DFT results

[HSE06 + Boltzmann transport with a constant mean free path] LaPdHg (No. 189), r²SCAN geometry (remark: not checked against measurements): transverse orbital magnetoresistance Δρ/ρ (averaged over three axes, with field times mean free path at 100 T nm) = 2.9 %, transverse orbital magnetoresistance Δρ/ρ (averaged over three axes, with field times mean free path at 1000 T nm) = 67 %, longitudinal orbital magnetoresistance Δρ/ρ (averaged over three axes, with field times mean free path at 100 T nm) = 1.2 %, longitudinal orbital magnetoresistance Δρ/ρ (averaged over three axes, with field times mean free path at 1000 T nm) = 26 %
[r2SCAN] AlN (aluminum nitride) (No. 186), ordered alloy with S substituting for 1 of 8 N atoms, wurtzite-type, modeled with an uncharged Al8N7S cell in space group P3m1: mean lattice constant a (of the host's cell) = 3.183 Å, mean lattice constant c (of the host's cell) = 5.165 Å, volume change per S atom (from the pure host) = 15.1 Å³